DFT results

HSE06 run on O on N's site in a stack of monoclinic HfO2(010) between TiN(001) electrodes with 7.5 more O per nm², depth in electrode 4.4 Å (from interface 1), coordination 6 Ti, sheet density 9.4×10¹³ cm⁻² (remark: one site in one model; only its sign was checked against measurements) finished: electron injection barrier shift (positive = EWF increase) = -0.04 eV